Calculations on SnC2O6 (space group C222, no. 21) with PBE yield a hole effective mass (harmonic mean over directions) of 2.507 m0.
Calculations on Sn2InAu (space group P-3m1, no. 164) with WC yield a density of states N(E) averaged over approximately EF ± 0.2 eV of 0.359 states/eV per atom and an average electron speed at the Fermi level of 9.340 10⁵ m/s.
Calculations on NbSi3C2Ge2 (space group P3m1, no. 156) with r2SCAN+rVV10 (remark: doubtful: it includes the strain energy of another functional's geometry) yield a heat of formation of 0.21 eV atom⁻¹.
With PET-OMat-S (machine-learned potential), we obtain for ordered Sn0.5Ge0.25Si0.25 (space group P3m1, no. 156) (P = 1.5 GPa) (remark: without LO-TO splitting) a maximum zone-center phonon frequency (no LO-TO splitting) of 331 1/cm.
With MACE-MPA-0 (machine-learned potential), we obtain for ZnCdMg6Se8 (space group Cmmm, no. 65) an incompressibility of 62 GPa.
Calculations on Al10CoTb2 (space group I4/mmm, no. 139) with PBE yield a cell parameter a of 4.189 angstrom and a c lattice constant of 27.95 angstrom.
Calculations on NiWSi4 (space group R-3m, no. 166) (P = 2.5 GPa) with PBEsol yield a cell volume per atom of 14.1 Å^3/atom.
Calculations on Cd3SSe2 (space group R3) (+3% biaxial strain in the (0001) plane) with HSE06@PBE yield a calculated energy gap of 1.42 eV.